According to DFT (r2SCAN), AlGa3PAs3 (Pmm2, #25) has a calculated lowest direct bandgap of 1.471 eV.
According to PBE0, wurtzite InN (P63mc) (-4.5% biaxial strain in the (10-10) plane, other dimensions held) has a calculated band gap of 1.59 eV. Experimentally, unstrained InN (wurtzite, P63mc) has a band gap of 0.69 eV (298 K).
According to MACE-MPA-0 (machine-learned potential), beryllium mercury zinc sulfide (BeHgZn2S4) (R3m, #160) has a lowest Γ-point phonon frequency excluding acoustic modes (imaginary reported as negative) of 32.23 1/cm.
At the rev-vdW-DF2 level, TaSe2 (tantalum(IV) selenide) (R-3m, #166) (under +1.12% shear between [1-100] and [11-20]) shows a D(E) averaged from about 0.2 eV below to about 0.2 eV above EF of 0.556 states/eV per atom, a ⟨vF⟩ of 4.847 10⁵ m/s, a strain energy per atom of 0.484 meV per atom and a tangential stress of 0.597 GPa.
According to PET-OMat-S (machine-learned potential), Ti4ZrHfSc2Sb4 (Amm2, #38) has an E_form of -0.63 eV per atom.
At the DFT (r2SCAN) level, potassium sodium indium iodide (K2NaInI4) (P2/m, #10) (ε_[010] = +0.75%, uniaxial) shows a unit cell dimension a of 8.445 angstrom, a lattice parameter b of 4.926 angstrom, a c-axis length of 8.531 angstrom, a density of 3.592 g/cc, an average nearest-neighbor distance of 3.406 angstrom and a shortest Na nearest-neighbour distance of 3.332 angstrom.
At the DFT (r2SCAN) level, the Nb-Co-Ir compound Nb4Co3Ir (I4/mmm, #139) (ε_[110] = -3%, uniaxial) shows a volume per atom of 14.4 Å³ per atom.
According to PET-OMat-S (machine-learned potential), AuIn2 (I4/mcm) (remark: doubtful: it relaxed to a cell whose proportions differ from the given one's by over 8%) has a lowest Γ-point phonon frequency excluding acoustic modes (imaginary reported as negative) of 28.34 1/cm.
At the DFT (r2SCAN) level, GdOCl (P4/nmm) shows a volume per atom of 18.0 Å³ per atom.
According to WC, hafnium zirconium carbide (Hf3ZrC4) (P4/mmm, #123) has a volume per atom of 12.4 Å³ per atom.
At the DFT (LDA) level, the Ir-Co-Al-Ga compound IrCo2Al2Ga (I4/mmm, #139) (remark: doubtful: it includes the strain energy of another functional's geometry) shows a ΔE_mix vs. P4/mmm IrCo2Al3 and P4/mmm IrCo2Ga3 of 10.81 meV per atom.
According to DFT-PBEsol, barium phosphide (BaP) (P-6m2, #187) has a calculated lowest direct bandgap of 0.406 eV.